DFT results

α-cristobalite SiO2(101) with 4.9 single silanols per nm², reaction O-Mn(EtCp)* + H2O → O-Mn(OH)* + EtCpH (co-reactant's ligand exchange; following O-H* + Mn(EtCp)2 → O-Mn(EtCp)* + EtCpH; the grafted Mn is bonded to one O and one OH of the surface), 1.63 nm² cell / r2SCAN+rVV10 / TS distance between the H and C atoms that become bonded: 1.36 Å / TS distance between the Mn and O atoms that become bonded: 2.08 Å / TS bond length of the O–H bond that is cleaved: 1.30 Å / TS bond length r(Mn–C), shortest of 5 bonds broken in the reaction: 2.32 Å / length of the longest of 5 scissile Mn–C bonds in the TS geometry: 3.18 Å / lower bound on the size of the imaginary frequency along the reaction coordinate at the TS: 986 cm-1